{"formula": "the first intermediate in the aqueous cleavage of the Si-O bond of Si(CH3)F2-OSiH3 (a cluster model of a low-k organosilicate) by water (helped by H3PO4)", "case": "3 further explicit waters, etchant at 1 mol/L, associative path; at this point: adduct", "xc": "B3LYP-D4/C-PCM", "Si–O distance to the leaving group [Å]": 1.682}
{"formula": "Ru (ruthenium)", "sg": "P63/mmc", "case": "randomly distributed Ar_Ru substitutional defects, N_defects/N_sites = 3.1/100", "xc": "DFT-PBEsol", "atomic RMSD from ideal lattice sites [Å]": 0.09, "maximum principal strain relative to the perfect crystal at equal volume, in any cell, ±2 percentage points [%]": 0.2}